First-principles data

1. monoclinic TiPt<sub>3</sub>S<sub>3</sub>Se<sub>5</sub> [Cm, #8], S<sub>Se</sub> (q = 0) center (site 2 of 5), supercell size: 24 atoms, reference: pure elements: r²SCAN+D3(BJ)-ATM+SOC (remark: doubtful: it includes the strain energy of another functional's geometry) energy of formation -0.18 eV
2. CoPdNi3 [Cm]: EAM (force field) volume per atom 11.9 Å³ per atom
3. TiFe2Rh [F-43m], (110) surface, 6.2 Å film: vdW-DF (remark: doubtful) E<sub>vac</sub> − E<sub>F</sub> 4.29 eV
4. BaSrPt [F-43m], Pd substituting for Pt, 1 in 8: PET-OMat-S (machine-learned potential) substitution energy 0.66 eV
5. tetragonal intermetallic Hf<sub>2</sub>Ir [I4/mmm, #139], (001) surface, thickness t = 15.6 Å: r²SCAN E<sub>surf</sub> 2.21 J m-2
6. monoclinic Zr<sub>2</sub>Te (zirconium telluride) [C2/m, #12], Zr<sub>Te</sub> (q = 0) center (site 2 of 2), 36-atom supercell: r²SCAN+SOC electronic density of states near the Fermi level (within about 0.4 eV) 0.819 states/eV per atom
7. Cs2Lu2Bi2S [I4/mmm], neutral Bi vacancy, 35-atom cell: rMS-RPBEl electronic density of states near the Fermi level (within about 0.4 eV) 0.178 states/eV per atom
8. UWB4 [Cmmm]: PET-OMat-S (machine-learned potential) volume per atom 10.5 Å³ per atom
9. Ir5Co4 [I4/mmm], (110) surface, 11.0 Å film: r²SCAN+rVV10 (remark: not the ground state) net spin moment 1.12 μB/atom
10. trigonal SrLaZn<sub>2</sub>Si<sub>2</sub> (strontium lanthanum zinc silicide) [P-3m1, #164], (11-20) surface, thickness t = 8.4 Å: HISS (remark: doubtful: it includes the strain energy of another functional's geometry) E<sub>surf</sub> 1.24 J m-2
11. Hf2TaSe6 [C2/m]: HSE06+D3(BJ) (remark: doubtful: it includes the strain energy of another functional's geometry) formation enthalpy -1.26 eV/atom
12. orthorhombic intermetallic TiCoNiCu [Pmmm, #47], Au<sub>Cu</sub> center, 1 of 8 replaced: r²SCAN unit-cell edge length a 3.366 Å, unit-cell edge length b 3.652 Å, c lattice constant 3.829 Å, average distance from the dopant site to its 12 nearest neighbors 2.614 Å, relative change in volume per atom 1.657 %